First-principles data

Within harmonic transition-state theory on rev-vdW-DF2, Ta(CH3O)4(a) → Ta(CH3O)3(a) + CH3O(a) at the Si-terminated TaSi2(10-12) surface (remark: this method missed its lab check on barriers; the surface itself rearranges) is found to have a log10 of the backward rate constant in s⁻¹ (300 °C, per site at unit coverages) of 5.2.

Within harmonic transition-state theory on optB88-vdW//rev-vdW-DF2, the reaction CH* → C* + H* on Si/Ti-terminated C54-TiSi2(131) (axes a < b < c) (remark: the same calculation in rev-vdW-DF2 missed its lab check on barriers; the surface itself rearranges) is found to have a log10 of the backward rate constant in s⁻¹ (300 °C, per site at unit coverages) of 5.0.

BH3(a) → BH2(a) + H(a) on the Mo(110) surface with a preadsorbed boron density of 23.2 atoms/nm² (slab cell with a surface area of 1.12 nm²) was studied in harmonic transition-state theory on rev-vdW-DF2 (remark: this method missed its lab check on clean surfaces' barriers; an adsorbed state may be short-lived), where its log10 of the backward rate constant in s⁻¹ (300 °C, per site at unit coverages) equals 8.8.

hydrogenation of the surface acac ligand to Hacac* by N2H4*, leaving NH2NH*, on Ru(0001) (Hacac: acetylacetone (enol), acac: acetylacetonate) was studied in harmonic transition-state theory on RPBE//rev-vdW-DF2 (remark: close to its periodic image, so may depend on the cell's size), where its log10 of the backward rate constant in s⁻¹ (300 °C, per site at unit coverages) equals 10.1.

the transfer of an N,N'-diisopropylacetamidinato ligand from Al(iPr-amd)I2* to the Al/Co-terminated CoAl(110) surface, leaving AlI2* (iPr-amd: N,N'-diisopropylacetamidinate) was studied in harmonic transition-state theory on rev-vdW-DF2 (remark: this method missed its lab check on barriers; a bond is so stretched that an adsorbate may be little more than its pieces; only an estimate, as no saddle converged; further bonds break past the saddle), where its log10 of the backward rate constant in s⁻¹ (300 °C, per site at unit coverages) equals -9.7.

Within harmonic transition-state theory on RPBE//rev-vdW-DF2, the reaction Mo((CH3)3CNH)(NH)* → Mo((CH3)3CN)(NH)* + H* on Mo/N-terminated β-Mo2N(001) (remark: the program warned about an electronic state; the barrier may be too low, as DFT didn't follow the whole path) is found to have a log10 of the backward rate constant in s⁻¹ (300 °C, per site at unit coverages) of 2.3.

Within harmonic transition-state theory on RPBE//rev-vdW-DF2, the reaction Ru(EtCp)2* → Ru(cyclo[C(CHCH3)CHCHCHCH])(EtCp)* + H* on Ru/Si-terminated CsCl-type RuSi(110) is found to have a log10 of the backward rate constant in s⁻¹ (300 °C, per site at unit coverages) of 13.1 and a log10 of the reaction probability per collision from the gas (300 °C) of -22.6.

Within harmonic transition-state theory on RPBE//rev-vdW-DF2, the reaction NH2(a) → NH(a) + H(a) on PtSi(011), Si termination, b < a < c axis convention (remark: the surface itself rearranges) is found to have a log10 of the backward rate constant in s⁻¹ (300 °C, per site at unit coverages) of 4.0.

the reaction Rh(EtCp)(CO)2* → Rh(cyclo[C(CHCH3)CHCHCHCH])(CO)2* + H* on Rh(111) was studied in harmonic transition-state theory on rev-vdW-DF2 (remark: this method missed its lab check on barriers; a ligand is bound by another atom than usual; it probably has a faster way to split), where its log10 of the backward rate constant in s⁻¹ (300 °C, per site at unit coverages) equals 2.3.

Within harmonic transition-state theory on RPBE//rev-vdW-DF2, the reaction SiCl4* → SiCl3* + Cl* on Si-terminated Mo5Si3(110) is found to have a log10 of the backward rate constant in s⁻¹ (300 °C, per site at unit coverages) of -2.2 and a log10 of the reaction probability per collision from the gas (300 °C) of -13.3.

the reaction SiCH3* → CH3* + Si* on Si-terminated tetragonal MoSi2(112) was studied in harmonic transition-state theory on RPBE//rev-vdW-DF2, where its log10 of the backward rate constant in s⁻¹ (300 °C, per site at unit coverages) equals -0.2.

the reaction CO* → C* + O* on Si-terminated NbSi2(10-12) was studied in harmonic transition-state theory on r2SCAN+rVV10//rev-vdW-DF2 (remark: the same calculation in rev-vdW-DF2 missed its lab check on barriers; the surface itself rearranges), where its log10 of the backward rate constant in s⁻¹ (300 °C, per site at unit coverages) equals -6.3.